Computed values

formula	space group	system	functional	remark	E_surf [J/m^2]
Sn2O3 (tin sesquioxide)	R-3	(0001) face	r2SCAN+rVV10	-	0.1
cubic thoria(110)	-	-	r²SCAN	-	1.2
Ba3Ir(CN)3(0001)	P63/m	-	r²SCAN	-	0.6
AgZn2AlSe4(101)	I-42m	-	r²SCAN	-	0.5
CaMg4Ir	Cmcm	(061) surface	r²SCAN	-	0.8
TaW7	Im-3m	(110) surface	r²SCAN	-	3.5
SmAlO3 (samarium orthoaluminate)	Pnma	(120) face	r²SCAN	-	1.8
Ti3GaC2 MAX phase(20-21)	-	-	r²SCAN	-	2.2
Rb2HfO3	Pnma	(021) surface	r²SCAN	-	0.6
Cu2MnS3(101)	Fdd2	-	r²SCAN	-	0.5
Ti2CuGe4(170)	Cmcm	-	r²SCAN	-	1.4
ScHf5(30-31)	P-62m	-	r²SCAN	-	2.0
SrZnOSe(21-30)	P63mc	-	r2SCAN+rVV10	-	0.8
FeNi7(110)	Fm-3m	-	r²SCAN	-	2.6
In5As3S3(010)	Pmm2	-	r²SCAN	-	0.6
rock-salt LaO	Fm-3m	(311) surface	r²SCAN	-	1.0
PtTeI2(102)	P21/m	-	r2SCAN+rVV10	-	0.3
Nb4CoSi	P4/mcc	(110) surface, no spin	r²SCAN	-	2.7
Mo2TeS3	P3m1	(01-11) surface	r2SCAN+rVV10	may be polar	1.1
Pt8In2As(001)	P4/mmm	-	r²SCAN	-	1.2
YPd2Ge(111)	Pnma	-	r²SCAN	-	1.4
Co5Ir2(112)	C2/m	-	r²SCAN	-	2.2
Hf2VIr3(10-14)	R-3m	-	r²SCAN	-	2.6
HoIrSi3(101)	I4mm	-	r²SCAN	-	1.4